DFT results

According to DFT-r2SCAN, orthorhombic Ca$_3$Rh$_6$Si$_5$ (space group Pmmn, no. 59) has a plasma frequency of 3.02 eV, a rms Fermi velocity of 4.31 ×10⁵ m/s, a resistivity times mean free path of 24.6 ×10⁻¹⁶ Ω m², a lowest plasma frequency of 1.66 eV, a highest plasma frequency of 4.22 eV and a resistivity times mean free path along best axis of 13.2 ×10⁻¹⁶ Ω m². According to DFT-r2SCAN, cubic VMnCo$_2$ (space group Fm-3m, no. 225) has a permittivity at 633 nm (ε1) of 14 and a permittivity at 633 nm (ε2) of 39. According to DFT-r2SCAN, tetragonal Ca$_2$Pt$_3$AlSi$_4$ (space group P-4m2, no. 115) has a field gradient Vzz (Ca) of 1.54 ×10²¹ V/m², a field gradient's asymmetry (Ca) of 0.16, a quadrupole coupling size (Ca) of 1.52 MHz, a highest NQR line (Ca) of 0.324 MHz, a field gradient Vzz (Al) of -1.70 ×10²¹ V/m² and a field gradient's asymmetry (Al) of 0.00. According to r2SCAN+rVV10, triclinic C$_4$H$_{14}$Br$_4$N$_2$Pb (space group P-1, no. 2) has a shear modulus of 7.5 GPa, a Young's modulus of 20.0 GPa, a Poisson ratio of 0.33, a density of 3.17 g/cm³, a hydrostatic bulk modulus of 18.7 GPa and a universal anisotropy index of 0.77. At the DFT-HSE06 level, monoclinic LiWP$_2$O$_7$ (space group P2$_1$, no. 4) shows a calculated least direct gap of 3.70 eV. At the r2SCAN+U level, monoclinic Ba$_6$La$_2$Co$_4$O$_{15}$ (space group Cc, no. 9) shows an electrons per atom (filled shells, Ba 5p) of 5.9, a band centre from the valence band top (filled shells, Ba 5p) of -11.33 eV, an electrons per atom (filled shells, La 5d) of 1.2, a band centre from the valence band top (filled shells, La 5d) of -2.73 eV, an electrons per atom (filled shells, La 4f) of 0.2 and a band centre from the valence band top (filled shells, La 4f) of -1.78 eV. At the DFT-r2SCAN level, monoclinic AgBi$_2$S$_3$Cl (space group P2$_1$/m, no. 11) shows an elastic constant (C11) of 63.9 GPa, an elastic constant (C12) of 35.1 GPa, an elastic constant (C13) of 45.8 GPa, an elastic constant (C22) of 85.1 GPa, an elastic constant (C23) of 43.2 GPa and an elastic constant (C33) of 74.0 GPa. According to r2SCAN+rVV10 shifted to the HSE06 gap, triclinic C$_7$H$_{14}$ClN$_{10}$NdO$_6$ (space group P-1, no. 2) (remark: 4f levels left out) has an onset of direct absorption at 1 per μm of 5.36 eV, a calculated onset above band gap of 0.03 eV, an onset of direct absorption at 10 per μm of 5.46 eV, a direct absorption at 589 nm of 0.00 per μm and an efficiency of an ideal solar cell 0.5 μm thick by direct absorption of 0.0 %.